Computed values

graphite (carbon) [P6₃/mmc], shear strain of +1.12% between the [11̄00] and [112̄0] directions; r²SCAN+rVV10 (remark: without LO-TO splitting); highest optical phonon frequency at Γ 1611 cm^-1; vs experimental value: unstrained C (graphite, P63/mmc): highest zone-centre phonon 1588 cm⁻¹ (E2u intralayer mode, IR active, infrared reflectance)
rhombohedral Al₃Nb₃N₈ [R3̄m]; DFT-PBE; mass density 5.087 g/cm³; mean distance to the closest neighbouring atom 1.985 Å; length of lattice vector a 6.013 Å; c 14.75 Å; average first-shell bond length around the Nb site 2.013 Å
rhombohedral LiPO₂ [R3̄m]; MACE-MPA-0 (machine-learned potential); formation enthalpy -1.13 eV atom⁻¹
rhombohedral SnSi₁₃ [R3]; GFN1-xTB (tight binding); vt (polycrystal) 4.169 km s⁻¹; Debye temperature ΘD from the average sound velocity 489.9 K
monoclinic LN [C2/m]; DFT (r2SCAN) (remark: doubtful: it includes the strain energy of another functional's geometry); relative energy E_rel (reference: R3c structure) 67.73 meV atom⁻¹
rhombohedral NaGdSSe [R3m], +3% biaxial strain in (0001), no Poisson relaxation; DFT-PBEsol; magnetic moment per atom 1.75 Bohr magnetons per atom
corundum-type chromium(III) oxide, -1.5% strain applied along the [0001] axis; DFT (LDA); largest on-site spin moment 2.699 Bohr magnetons; vs experimental value: unstrained Cr2O3 (corundum, R-3c): ordered moment 2.8 μB (for Cr, neutron diffraction)
rhombohedral InGa₃AlSb₅ [R3m]; PET-OMAD-S+D3(BJ) (machine-learned potential); Debye temperature ΘD from the average sound velocity 227.4 K
boron nitride, two-dimensional (2D) nanosheet; DFT-PBE; E_vac − E_VBM 5.82 eV
monoclinic GeBiSbTe₄ [C2/m]; DFT-PBEsol (remark: doubtful: it includes the strain energy of another functional's geometry); formation enthalpy 0.00 eV atom⁻¹
tetragonal Ca₂LaNbO₆ [P4/mmm]; MACE-MPA-0 (machine-learned potential) (remark: without LO-TO splitting); highest optical phonon frequency at Γ 733 cm^-1
hexagonal cesium manganese iodide [P6₃/mmc], shear strain of +2.4% between the [11̄00] and [0001] directions; DFT-PBE; mean distance to the closest neighbouring atom 3.162 Å; d_min(Cs–first shell) 4.183 Å; largest Cs–ligand distance in the first coordination shell 4.387 Å
2H-silicon carbide, 12 GPa, wurtzite starting geometry; DFT-PBEsol; enthalpy relative to the P63mc phase (form 1) 3.81 meV atom⁻¹
antimonselite (antimony triselenide), +3% biaxial strain in (100), no Poisson relaxation; PBE+D3(BJ); calculated band gap 0.82 eV; vs experimental value: unstrained Sb2Se3 (Pnma): band gap 1.2 eV (300 K)
trigonal ordered GaTe₀.₅Se₀.₅ [P3m1], at p = 4 GPa; r²SCAN+D3(BJ); volumetric change -9.706 %
Sn3SSe5, sheet, +1% biaxial strain in its plane; HSE03 (remark: doubtful); CBM depth below vacuum 5.17 eV
rhombohedral Y₂ScGaN₄ [R3m]; PET-OMat-S+D3(BJ) (machine-learned potential); formation enthalpy -1.47 eV atom⁻¹
W2Mo2GeSi7 [Pm]; DFT-PBE; formation enthalpy -0.36 eV atom⁻¹
Cu4Mn4PAs3 [Amm2]; MACE-MPA-0 (machine-learned potential) (remark: not the ground state); formation enthalpy -0.09 eV atom⁻¹
monoclinic HfZrCoP [Pm]; DFT-PBE; length of lattice vector a 5.224 Å; b lattice parameter 3.619 Å; c 7.399 Å; mass density 9.085 g/cm³; mean distance to the closest neighbouring atom 2.479 Å; β (conventional cell) 110.0 °
orthorhombic InAlAsSb [Pmm2], at p = 2 GPa; DFT (r2SCAN); calculated band gap 0.00 eV
tetragonal SnZnO₂ [P4/nmm]; PBEsol+D3(BJ) (remark: doubtful: it includes the strain energy of another functional's geometry); formation enthalpy -1.22 eV atom⁻¹
monoclinic TaPtTe₄ [P2/m]; LAK; density of states N(E) averaged over approximately EF ± 0.2 eV 0.545 states/eV per atom
monoclinic OsIrSe₄ [P2/m], at p = 2 GPa; optB88-vdW; calculated band gap 0.00 eV